Computed values

Pd₂CoZr₃Ge₃ in Amm2, on the lattice of Ti3CoPd2Ge3 by TPSS -> electronic density of states near the Fermi level (within about 0.2 eV) 0.655 states/eV per atom